When a wurtzite AlN(0001) thin film sandwiched between NiAl(110) electrodes under short-circuit conditions (8 cation planes thick, CsCl-type NiAl strained to fit the film, abrupt single-domain model, at the interface that the polarization points away from) is calculated with r²SCAN+rVV10 (remark: not checked against measurements; the electrode is strained by up to 6.0%), the number of film–electrode Al–Al contacts per unit area is 4.8 per nm², the d_min(film Al–electrode Al) is 2.83 angstrom, the avg. film-to-electrode Al–Al contact length is 2.83 angstrom, the areal density of contacts between aluminum in the film and nickel in the electrode is 7.2 per nm², the d_min(Al_film–Ni_electrode) is 2.89 angstrom and the mean interfacial bond length between film Al and electrode Ni is 2.90 angstrom.

We ran r²SCAN+rVV10 on a shorted capacitor of wurtzite Al0.67Sc0.33N (0001) between Al(111) electrodes (8 cation planes thick, ordered alloy with zigzag chains of the rarer cation, fcc Al strained to fit the film, abrupt single-domain model, with 1/3 N removed for each outermost cation at its top interface, polarized toward the top interface, at the interface that the polarization points toward) (remark: not checked against measurements; an electrode reconstructed) and found that its number of film–electrode Al–Al contacts per unit area is 7.2 per nm², its d_min(film Al–electrode Al) is 2.66 angstrom, its avg. film-to-electrode Al–Al contact length is 2.69 angstrom, its areal density of contacts between scandium in the film and aluminum in the electrode is 10.9 per nm², its d_min(Sc_film–Al_electrode) is 2.94 angstrom and its mean interfacial bond length between film Sc and electrode Al is 3.03 angstrom.